{"compound": "CaPdBi", "system": "(100) film, about 11 Å thick (on the ordered crystal's own axes), with Zn for the outermost Bi", "method": "PBEsol", "mean distance to the nearest neighbour [Å]": 2.742, "height between the outermost atoms [Å]": 10.48, "distance from a replaced site to the nearest atom of the rest of the film [Å]": 2.499}
{"compound": "Ru2Ta3W", "system": "film with its surfaces parallel to the (101) planes, about 9 Å thick ({310} on the underlying cubic axes), with Pt for the outermost Ru", "method": "PBEsol", "mean distance to the nearest neighbour [Å]": 2.667, "height between the outermost atoms [Å]": 8.019, "distance from a replaced site to the nearest atom of the rest of the film [Å]": 2.685}
{"compound": "CaGa3Zn", "space_group": "I4mm, No. 107", "system": "(100) facet, 6.2 Å film", "method": "r2SCAN", "mean distance to the nearest neighbour [Å]": 2.673, "distance between the film's outermost nuclei [Å]": 4.716, "shortest distance between two atoms [Å]": 2.514}
{"compound": "Be3O4Zn", "space_group": "I-42m, No. 121", "system": "(100) facet, 4.0 Å film", "method": "HSE06", "mean distance to the nearest neighbour [Å]": 1.539}
{"compound": "BaRhIrSn2", "space_group": "P4/nmm", "system": "(100) surface, 9.2 Å film", "method": "r2SCAN", "mean distance to the nearest neighbour [Å]": 2.748, "distance between the film's outermost nuclei [Å]": 7.158, "shortest distance between two atoms [Å]": 2.548}
{"compound": "MoP2", "space_group": "Cmc2_1, No. 36", "system": "(100) facet, 6.2 Å film", "method": "r2SCAN", "mean distance to the nearest neighbour [Å]": 2.260, "distance between the film's outermost nuclei [Å]": 5.046, "shortest distance between two atoms [Å]": 2.176}
{"compound": "CoMnSn4", "system": "film with its surfaces parallel to the (100) planes, about 10 Å thick, with Pb for the outermost Sn", "method": "PBEsol", "mean distance to the nearest neighbour [Å]": 2.631, "height between the outermost atoms [Å]": 9.016, "distance from a replaced site to the nearest atom of the rest of the film [Å]": 2.675}
{"compound": "Cr2Si2Yb", "space_group": "I4/mmm, No. 139", "system": "(100) facet, 5.6 Å film", "method": "PBEsol", "remark": "doubtful", "mean distance to the nearest neighbour [Å]": 2.476, "distance between the film's outermost nuclei [Å]": 3.910, "shortest distance between two atoms [Å]": 2.288}
{"compound": "RhTeBr", "space_group": "P3m1", "system": "sheet, 4 layers", "method": "r2SCAN+D3(BJ)", "mean distance to the nearest neighbour [Å]": 2.598, "height between the outermost atoms [Å]": 21.73, "mean spacing of the layers [Å]": 6.263}
{"compound": "Al3Ga2P5", "space_group": "R3m, No. 160", "system": "(11-20) facet, 5.8 Å film", "method": "HSE06", "mean distance to the nearest neighbour [Å]": 2.335, "distance between the film's outermost nuclei [Å]": 4.256, "shortest distance between two atoms [Å]": 2.312}
{"compound": "Ir3Rh3Pt", "space_group": "R-3", "system": "(10-11) surface, 11.2 Å film", "method": "r2SCAN", "mean distance to the nearest neighbour [Å]": 2.635, "distance between the film's outermost nuclei [Å]": 10.51, "shortest distance between two atoms [Å]": 2.566}
{"compound": "Mn2NbS6", "space_group": "C2/m, No. 12", "system": "two-dimensional crystal, 1 layer", "method": "r2SCAN+D3(BJ)", "mean distance to the nearest neighbour [Å]": 2.348, "height between the outermost atoms [Å]": 2.970, "lattice constant a [Å]": 3.345, "lattice constant b [Å]": 17.24}
{"compound": "MgPb4S4Se", "space_group": "C2/m, No. 12", "system": "(110) facet, 11.6 Å film", "method": "HSE06", "mean distance to the nearest neighbour [Å]": 2.659, "distance between the film's outermost nuclei [Å]": 10.70, "shortest distance between two atoms [Å]": 2.433}
{"compound": "OsOCl2", "space_group": "Immm", "system": "sheet, 1 layer", "method": "r2SCAN+D3(BJ)", "mean distance to the nearest neighbour [Å]": 2.117, "height between the outermost atoms [Å]": 3.185, "lattice constant a [Å]": 3.569, "lattice constant b [Å]": 3.686}
{"compound": "BCU", "space_group": "Cmcm, No. 63", "system": "(100) facet, 7.2 Å film", "method": "r2SCAN", "mean distance to the nearest neighbour [Å]": 1.810, "distance between the film's outermost nuclei [Å]": 5.204, "shortest distance between two atoms [Å]": 1.579}
{"compound": "AlCu8", "system": "film with its surfaces parallel to the (100) planes, about 8 Å thick ({110} on the underlying cubic axes), with Ag for the outermost Cu", "method": "PBEsol", "mean distance to the nearest neighbour [Å]": 2.515, "height between the outermost atoms [Å]": 6.818, "distance from a replaced site to the nearest atom of the rest of the film [Å]": 2.627}